First-principles data

MACE-MPA-0 (machine-learned potential) run on orthorhombic La2OSe2 (space group #72) (remark: without LO-TO splitting) finished: highest optical phonon frequency at Γ = 395 cm⁻¹
LDA run on rhombohedral CsF6Os (space group #166), shear strain of +3.6% between the [1-100] and [11-20] directions finished: maximum spin magnetic moment on a single atom = 2.018 μ_B, strain energy = 1.012 meV/atom, shear stress component = 0.540 GPa
r2SCAN run on TiRhPdCu (space group Pmmm) finished: density of states N(E) averaged over approximately E_F ± 0.2 eV = 0.229 states/eV per atom, mean Fermi velocity ⟨v_F⟩ = 3.646 10⁵ m/s, Hill shear modulus = 89.81 GPa, E_VRH = 234.9 GPa, ν_H = 0.308, speed of sound (longitudinal, polycrystalline) = 5.779 km/s
r2SCAN run on rhombohedral AgOSY (space group #166) finished: CBM effective mass = 0.45 m₀
optB88-vdW run on A15 IrTi3 (space group #223) finished: density of states N(E) averaged over approximately E_F ± 0.4 eV = 1.364 states/eV per atom
r2SCANh run on cubic AsNaSr (space group #216) finished: calculated direct band gap = 2.394 eV
PET-OMAD-S (machine-learned potential) run on cubic Ca3SnTe4 (space group #221) finished: bulk modulus K = 42 GPa
r2SCAN run on hexagonal CdMgSSe (space group #186) finished: ΔH_f = -1.2 eV per atom